Simulation summary

| formula | case | functional | remark | result |
|---|---|---|---|---|
| pair of neutral Ir and Bi atoms in vacuum | most stable electronic state found within the spin-unrestricted approach | scalar-relativistic MP2 | unlike r2SCAN's | number of spin-up minus spin-down electrons with the atoms 0.9 Å apart 0.00; number of spin-up minus spin-down electrons with the atoms 2.4 Å apart 0.00 |
| hydroxylated α-cristobalite SiO2(101) with 4.9 single silanols per nm² | reaction O-TaCl4* + SiH4 → O-TaHCl3* + SiH3Cl (ligand swap with a co-reactant; following O-H* + TaCl5 → O-TaCl4* + HCl; the grafted Ta is bonded to one O and one OH of the surface), cell cross-section 1.63 nm² parallel to the surface | ωB97M-V//r²SCAN+rVV10 | not checked against measurements | adsorption energy before reaction (negative if bound) -0.30 eV; reaction energy from separated reactants to separated products 0.54 eV; reaction energy from separated reactants to separated products, best site found 0.41 eV; E(adsorbed products) − E(separated reactants), before desorption 0.16 eV; E_des (product) 0.38 eV |
| Si(100)-(2×1), with one OH and one H on each dimer, and every OH on the same side of the row | Zr atom (in C8H25N4Zr; bonded to 4 N, and to O of the surface) of reacted Zr(NMe2)4 (turned into C8H25N4Zr (with H from the slab, on O)), coverage 0.85 per nm² | r²SCAN ΔSCF on r²SCAN+rVV10 geometries | its lab check passed, but had no case like this; its calibration, in a metal, may not carry over; other products may be lower; less sure, as electrons probably drifted into a level that the hole pulls down; less sure for a transition metal in a compound | Zr 3d5/2 XPS binding energy referred to the vacuum level of the surface before adsorption and calibrated to a single measured peak 185.10 eV |
| N in place of O at the 180° domain wall on (100) in polar orthorhombic (Pca21) HfO2 | with the tetragonal pattern reversed and the polar layers in register, charge -1, defect at (0.25, 0.75, 0.25) of the non-polar parent's cell, 3-fold O site, one defect per 51 Å² of wall, wall moving with oxygen crossing the cation plane | PBEsol on r²SCAN+rVV10 geometries | not checked against measurements | domain-wall motion barrier without the defect, for the same wall area 0.103 eV |
| gaseous Cu(NMe2)⁺ | doublet, cation of: (dimethylamido)copper | ωB97X-D3(BJ) | a structure keeps a stray imaginary mode | d(Cu–N) 1.891 angstrom |
| reaction 9 Cu(P(CH3)3)Cp(g) + 13 Al(CH3)3(g) → Cu9Al4(s) + 9 AlCp(g) + 9 P(CH3)3(g) + 39 CH3(g) | - | RPBE//rev-vdW-DF2 | this method missed its lab check, putting depositions too far uphill | ΔE_elec of reaction 65.61 eV; ΔG_rxn (200 °C, each gas at 1 bar) 39.97 eV; ΔG_rxn (300 °C, each gas at 1 bar) 35.45 eV; ΔG_rxn (400 °C, each gas at 1 bar) 31.01 eV |
| clean Cu(100) | ordered monolayer of the thiol C6H6S (R-SH → RS* + ½ H2, R = phenyl), 3.94 molecules per square nanometre, with 2 in the computational cell | BEEF-vdW on rev-vdW-DF2 geometries | not checked against measurements; without the metal adatoms that real thiolates bind | grafting energy per molecule from the vapour onto the ungrafted surface (favourable when negative) -1.38 eV |
| pseudomorphic Ni on Pt(100) | 2 monolayers | r²SCAN+rVV10 | the program warned about an electronic state | Φ 4.66 eV; d_min between first-ML atoms and substrate Pt 2.61 angstrom; Bader atomic charge averaged over the first layer 0.21 e; absolute value of the Hirshfeld-projected spin moment per atom, top layer 0.91 Bohr magnetons; E_d − E_F of the surface layer -1.55 eV |